Simulation summary

formula, space group, system, functional, remark, result
peroxide defect formed by hole self-trapping (charge state +2) in low-density a-InGaZnO₄ (5.53 g/cm³), -, "on atoms within a few Å of an O site at the top of the valence band, originally bonded to Ga at 2.00 Å, Zn at 2.06 Å, In at 2.08 Å, In at 2.16 Å, Fermi level at the conduction band minimum, against the perfect film", HSE06 (relaxed in HSE06), "a learned potential made the glass; not checked against measurements, and a related check on crystals missed; one site in one model; includes a lasting rearrangement of the glass", formation energy (charge +2) 3.81 eV
alpha-quartz SiO₂, -, -, RPBE//rev-vdW-DF2, not checked against measurements, harmonic free energy of formation at 200 °C (from solid Si and O2 gas at 1 bar) -2.277 eV/atom; harmonic free energy of formation at 300 °C (from solid Si and O2 gas at 1 bar) -2.215 eV/atom; harmonic free energy of formation at 400 °C (from solid Si and O2 gas at 1 bar) -2.152 eV/atom
"fluorinated MgO(111), with 13.1 bridging F per nm²", -, "O atom (bonded to O and 3 Mg of the surface) of adsorbed atomic O, coverage 1.09 per nm²", r2SCAN on r2SCAN+rVV10 geometries, a bond of the surface opens, "Bader charge of O (ground state) -0.84 e; Bader charge of O (with the core hole, counting its charge) -0.47 e; adsorbate's gain of Bader electrons with the core hole (which overstates the charge transfer) 0.63"
ZrAl3-type MgPd₃, -, at the r2SCAN equilibrium geometry, r2SCAN + SOC, -, ballistic conductance per area (across the (001) plane) 0.372 ×10¹⁵ S/m²; ballistic conductance per area (across the (100) plane) 0.605 ×10¹⁵ S/m²; ballistic conductance per area (across the (110) plane) 0.610 ×10¹⁵ S/m²; ballistic conductance per area (across the (101) plane) 0.598 ×10¹⁵ S/m²; ballistic conductance per area (across the (111) plane) 0.606 ×10¹⁵ S/m²
"Si(111), each top Si atom capped by one Cl, after adsorption of 3.5 Cl nm⁻²", -, "reaction Cl(g) → Cl(surface), cell area 1.15 nm²", rev-vdW-DF2//r2SCAN+rVV10, "r2SCAN+rVV10 missed its lab check on metals; a rebuilt layer, which a real surface needn't reach", mean reaction energy (from zero up to this coverage) -2.20 eV
parallel PtSe₂-on-ZrS₂ heterobilayer sliding from the AbC AbC to the AbC BcA configuration, -, "site order bottom to top, uppercase = anion, coherently strained layers", LDA, not checked against measurements, peak interlayer shear stress (out of AbC AbC stacking) 734 MPa
Ti₂AlC, P6₃/mmc, H bound to the Al vacancy, r2SCAN+rVV10 on rescaled r2SCAN geometries, not checked against measurements, log10 of the vacancies per host atom needed to trap half of the H (100 °C) -11.0; log10 of the vacancies per host atom needed to trap half of the H (400 °C) -6.3; log10 of the vacancies per host atom needed to trap half of the H (800 °C) -4.0
bare Ru(0001) surface, -, "reaction Ru(tmm)(CO)3 → C7H5O3Ru* + H* (by C-H scission; Ru(tmm)(CO)3 = tricarbonyl(trimethylenemethane)ruthenium) at a full inhibitor layer of HCOOH (bound by HCOOH → CHO2* + ½ H2; 7.6 per nm²), less one molecule per cell,, 1.57 nm² periodic slab, gas held at 10 Pa", transition-state theory on r2SCAN+rVV10, "not checked against measurements; an unconfirmed saddle; the inhibitors move aside, over an unknown barrier; with estimated vibrations", Arrhenius activation energy of the reaction from the adsorbed state (250 °C) 1.80 eV; log10 of the prefactor of the reaction from the adsorbed state in s⁻¹ (250 °C) 13.1; log10 of the rate constant of the reaction from the adsorbed state in s⁻¹ (250 °C) -4.2; log10 of the reverse rate constant in s⁻¹ (250 °C) 10.7; log10 of the reaction probability per collision (250 °C) -14.1
normal spinel MgAl₂O₄, -, Bᵢ, HSE06, a lower state may be missing; a charge may not be stable; this method missed its lab check, lowest stable charge -3 e
interstitial O in amorphous In-Ga-Zn-O with an In:Ga:Zn atomic ratio of 3:2:1, -, "at a site where it rests at charge 0 as a peroxide ion, with O bonded to Ga at 1.94 Å, Ga at 2.00 Å, and O bonded to Zn at 1.97 Å, Zn at 2.35 Å", HSE06, "a learned potential made the glass; not checked against measurements, and a related check on crystals missed; one site in one model", transition level above valence band (0/-2) 1.68 eV
gas-phase dissociative electron attachment e⁻ + SiH2(nBu) → SiH(nBu) + H⁻, -, -, CCSD(T)//ωB97X-D3(BJ), not checked against measurements, thermochemical threshold energy at 0 K 2.13 eV
a-In–Ga–Zn–O with cation ratio In:Ga:Zn = 1:1:4, -, "O atom (bonded to 2 In and 1 Zn; 2.79 Å from the defect) at interstitial H (charge -1; as a hydroxyl; nearest metals Zn at 2.5 Å, Zn at 2.6 Å, In at 2.7 Å, In at 2.8 Å and Zn at 2.9 Å)", r2SCAN, "such values missed their lab check; a learned potential made the glass; it may ionize in a larger cell; metals trap two of the electrons, and in HSE06 such forms are almost never as stable as charge +1", quadrupole coupling C_Q of ¹⁷O 3.62 MHz; field-gradient asymmetry η 0.32
wurtzite ZnO with uncompensated vacancies on 4.17% of the O sites, -, "stress-free, Zn48O46 cell, lowest unconstrained path found for polarization reversal in 48 formula units", r2SCAN, not checked against measurements, switching barrier 57.7 meV per formula unit
BH₃ on B-precovered Mo(110) (23.2 B/nm²), -, A = 1.12 nm², optB88-vdW//rev-vdW-DF2, the same calculation in rev-vdW-DF2 missed its lab check on clean surfaces, adsorption energy (negative if bound) -1.90 eV; change in adsorption energy from the clean surface (positive if weaker) 0.91 eV
O_i in amorphous Ga₂O₃, -, "charge 0, as a peroxide ion, with O bonded to Ga at 1.97 Å, Ga at 1.98 Å, and O bonded to Ga at 1.94 Å, Ga at 1.95 Å", r2SCAN, a learned potential made the glass, "O-O bond length 1.462 Å; highest harmonic wavenumber of the defect's atoms, with the host held 892 cm-1; mean Bader charge of that O -0.72 e"
rhodium adatom on Rh(111) with preadsorbed silicon at an areal density of 15.9 Si atoms/nm², -, A = 1.01 nm², RPBE//rev-vdW-DF2, the same calculation in rev-vdW-DF2 missed its lab check on clean surfaces, formation energy (against Rh(s)) -0.66 eV; change in adsorption energy from the clean surface (positive if weaker) -2.02 eV